Computed values

According to HSE06 hybrid DFT, Cu in an interstitial position (Cu_i) in Si2CN4 (Aea2) has a Cu–N nearest-neighbour bond length for charge +2 of 2.02 Å, a Cu–N nearest-neighbour bond length for charge +1 of 2.09 Å, a Cu–C nearest-neighbour bond length for charge -1 of 1.81 Å, a Cu–C nearest-neighbour bond length for charge -2 of 1.91 Å and a Cu–C nearest-neighbour bond length for charge -3 of 1.88 Å.